DFT results

formula; symmetry; functional; remark; result
Co₇Al₈; P4/m, tetragonal; BEEF-vdW; the magnetic order is undecided; "largest atomic magnetic moment 0.30 μB; spontaneous magnetization 0.00 T; magnitude of the spin polarization at the Fermi level 0.0 %; energy change from FM to the most stable non-FM ordering -3 meV per magnetic atom"
CsMoO₃(OH); P2₁/c, monoclinic; r2SCAN meta-GGA; -; V/N 18 Å³/atom